rhombohedral perovskite LaCoO3 / r2SCAN+U / net magnetic moment μ 0.00 Bohr magnetons per atom [lab value: LaCoO3 (phase not stated): saturation moment per atom 0.12 μB (10 K, tensile-strained epitaxial film on LSAT(110), magnetization curve)]
ZrGa2Al (I-4m2) / r²SCAN / net magnetic moment μ 0.00 Bohr magnetons per atom
K2NiF4-type Rb2ZnF4 (I4/mmm) / r2SCANh / net magnetic moment μ 0.00 Bohr magnetons per atom
HfTaAl4 (P6_3mc, #186) / r²SCAN / net magnetic moment μ 0.00 Bohr magnetons per atom